formula & symmetry & system & functional & remark & result \\
\hline
(NH4)2SrFe(CN)6 & P21/c & electrons & HSE06+SOC & The electrons are so heavy that they may hop rather than move in bands, which the calculation assumes & Seebeck coefficient at 900 K and a carrier concentration of 1e+18 cm⁻³ -786 uV/K; Seebeck coefficient at 900 K and a carrier concentration of 1e+19 cm⁻³ -588 uV/K; Seebeck coefficient at 900 K and a carrier concentration of 1e+20 cm⁻³ -389 uV/K; Seebeck coefficient at 900 K and a carrier concentration of 1e+21 cm⁻³ -191 uV/K \\
NaCl-type SbTb & - & conduction-band electrons & HSE06 & - & Seebeck coefficient at 900 K and a carrier concentration of 1e+18 cm⁻³ -12 uV/K; Seebeck coefficient at 900 K and a carrier concentration of 1e+19 cm⁻³ -12 uV/K; Seebeck coefficient at 900 K and a carrier concentration of 1e+20 cm⁻³ -13 uV/K; Seebeck coefficient at 900 K and a carrier concentration of 1e+21 cm⁻³ -24 uV/K \\
Fe3C-type Pt$_3$Si & - & mobile holes (h⁺) & r2SCAN+SOC & The undoped crystal's own electrons and holes change the coefficient by 10 μV/K or more up to 10²¹ per cm³ at 300 K, up to 10²¹ at 600 K and up to 10²¹ at 900 K, and the second set's often at heavier doping and lower temperature too. Those values hang on the overlap, and on giving electrons and holes the same relaxation time & Seebeck coefficient at 900 K and a carrier concentration of 1e+18 cm⁻³ 4 uV/K; Seebeck coefficient at 900 K and a carrier concentration of 1e+19 cm⁻³ 4 uV/K; Seebeck coefficient at 900 K and a carrier concentration of 1e+20 cm⁻³ 6 uV/K; Seebeck coefficient at 900 K and a carrier concentration of 1e+21 cm⁻³ 18 uV/K \\
AgCsN$_2$O$_6$ & C2/m & conduction-band electrons & r2SCAN+SOC & - & Seebeck coefficient at 900 K and a carrier concentration of 1e+18 cm⁻³ -796 uV/K; Seebeck coefficient at 900 K and a carrier concentration of 1e+19 cm⁻³ -597 uV/K; Seebeck coefficient at 900 K and a carrier concentration of 1e+20 cm⁻³ -399 uV/K; Seebeck coefficient at 900 K and a carrier concentration of 1e+21 cm⁻³ -199 uV/K \\
P$_4$Sn & P2$_1$/c & conduction-band electrons & r2SCAN+SOC & The undoped crystal's own electrons and holes change the coefficient by 10 μV/K or more up to 10²¹ per cm³ at 300 K, up to 10²¹ at 600 K and up to 10²¹ at 900 K, and the second set's often at heavier doping and lower temperature too. Those values hang on the overlap, and on giving electrons and holes the same relaxation time. r2SCAN can close a real gap. HSE06 gives these bands no gap & Seebeck coefficient at 900 K and a carrier concentration of 1e+18 cm⁻³ -7 uV/K; Seebeck coefficient at 900 K and a carrier concentration of 1e+19 cm⁻³ -7 uV/K; Seebeck coefficient at 900 K and a carrier concentration of 1e+20 cm⁻³ -15 uV/K; Seebeck coefficient at 900 K and a carrier concentration of 1e+21 cm⁻³ -59 uV/K \\
W2MoSe4S2 & P3m1 & holes & r2SCAN+SOC & The undoped crystal's own electrons and holes change the coefficient by 10 μV/K or more up to 10¹⁸ per cm³ at 600 K and up to 10¹⁹ at 900 K, and the second set's often at heavier doping and lower temperature too. Those values, of which some even have their sign reversed, hang on the gap, and on giving electrons and holes the same relaxation time. r2SCAN usually makes a gap too narrow. HSE06 gives these bands a gap of 0.84 eV & Seebeck coefficient at 900 K and a carrier concentration of 1e+18 cm⁻³ -20 uV/K; Seebeck coefficient at 900 K and a carrier concentration of 1e+19 cm⁻³ 352 uV/K; Seebeck coefficient at 900 K and a carrier concentration of 1e+20 cm⁻³ 226 uV/K; Seebeck coefficient at 900 K and a carrier concentration of 1e+21 cm⁻³ 101 uV/K \\
AgPS$_4$Zn & I$\bar{4}$ & conduction-band electrons & r2SCAN+SOC & - & Seebeck coefficient at 900 K and a carrier concentration of 1e+18 cm⁻³ -804 uV/K; Seebeck coefficient at 900 K and a carrier concentration of 1e+19 cm⁻³ -606 uV/K; Seebeck coefficient at 900 K and a carrier concentration of 1e+20 cm⁻³ -407 uV/K; Seebeck coefficient at 900 K and a carrier concentration of 1e+21 cm⁻³ -207 uV/K \\
double perovskite Ba$_2$MgO$_6$W & Fm$\bar{3}$m & conduction-band electrons & r2SCAN+SOC & - & Seebeck coefficient at 900 K and a carrier concentration of 1e+18 cm⁻³ -777 uV/K; Seebeck coefficient at 900 K and a carrier concentration of 1e+19 cm⁻³ -579 uV/K; Seebeck coefficient at 900 K and a carrier concentration of 1e+20 cm⁻³ -381 uV/K; Seebeck coefficient at 900 K and a carrier concentration of 1e+21 cm⁻³ -188 uV/K \\
CaNb$_2$O$_6$ & Pbam & mobile holes (h⁺) & HSE06+SOC & - & Seebeck coefficient at 900 K and a carrier concentration of 1e+18 cm⁻³ 787 uV/K; Seebeck coefficient at 900 K and a carrier concentration of 1e+19 cm⁻³ 589 uV/K; Seebeck coefficient at 900 K and a carrier concentration of 1e+20 cm⁻³ 391 uV/K; Seebeck coefficient at 900 K and a carrier concentration of 1e+21 cm⁻³ 200 uV/K \\
Ca3V2O8 & C2/m & holes & r2SCAN+SOC & - & Seebeck coefficient at 900 K and a carrier concentration of 1e+18 cm⁻³ 840 uV/K; Seebeck coefficient at 900 K and a carrier concentration of 1e+19 cm⁻³ 642 uV/K; Seebeck coefficient at 900 K and a carrier concentration of 1e+20 cm⁻³ 444 uV/K; Seebeck coefficient at 900 K and a carrier concentration of 1e+21 cm⁻³ 250 uV/K \\
kyanite (Al$_2$O$_5$Si) & - & mobile holes (h⁺) & HSE06+SOC & - & Seebeck coefficient at 900 K and a carrier concentration of 1e+18 cm⁻³ 789 uV/K; Seebeck coefficient at 900 K and a carrier concentration of 1e+19 cm⁻³ 591 uV/K; Seebeck coefficient at 900 K and a carrier concentration of 1e+20 cm⁻³ 392 uV/K; Seebeck coefficient at 900 K and a carrier concentration of 1e+21 cm⁻³ 197 uV/K \\
BeHg$_3$Te$_4$ & I$\bar{4}$2m & conduction-band electrons & HSE06+SOC & - & Seebeck coefficient at 900 K and a carrier concentration of 1e+18 cm⁻³ -288 uV/K; Seebeck coefficient at 900 K and a carrier concentration of 1e+19 cm⁻³ -142 uV/K \\
Mg$_2$N$_3$P & Cmc2$_1$ & mobile holes (h⁺) & r2SCAN+SOC & - & Seebeck coefficient at 900 K and a carrier concentration of 1e+18 cm⁻³ 760 uV/K; Seebeck coefficient at 900 K and a carrier concentration of 1e+19 cm⁻³ 562 uV/K; Seebeck coefficient at 900 K and a carrier concentration of 1e+20 cm⁻³ 366 uV/K; Seebeck coefficient at 900 K and a carrier concentration of 1e+21 cm⁻³ 184 uV/K \\
zinc-blende AlAs & - & mobile holes (h⁺) & HSE06+SOC & - & Seebeck coefficient at 900 K and a carrier concentration of 1e+18 cm⁻³ 677 uV/K; Seebeck coefficient at 900 K and a carrier concentration of 1e+19 cm⁻³ 480 uV/K; Seebeck coefficient at 900 K and a carrier concentration of 1e+20 cm⁻³ 288 uV/K; Seebeck coefficient at 900 K and a carrier concentration of 1e+21 cm⁻³ 133 uV/K \\
InSb3S6 & P21/m & holes & HSE06+SOC & - & Seebeck coefficient at 900 K and a carrier concentration of 1e+18 cm⁻³ 728 uV/K; Seebeck coefficient at 900 K and a carrier concentration of 1e+19 cm⁻³ 530 uV/K; Seebeck coefficient at 900 K and a carrier concentration of 1e+20 cm⁻³ 332 uV/K; Seebeck coefficient at 900 K and a carrier concentration of 1e+21 cm⁻³ 142 uV/K \\
monoclinic BLi$_3$N$_2$ & - & conduction-band electrons & r2SCAN+SOC & - & Seebeck coefficient at 900 K and a carrier concentration of 1e+18 cm⁻³ -667 uV/K; Seebeck coefficient at 900 K and a carrier concentration of 1e+19 cm⁻³ -469 uV/K; Seebeck coefficient at 900 K and a carrier concentration of 1e+20 cm⁻³ -275 uV/K; Seebeck coefficient at 900 K and a carrier concentration of 1e+21 cm⁻³ -110 uV/K \\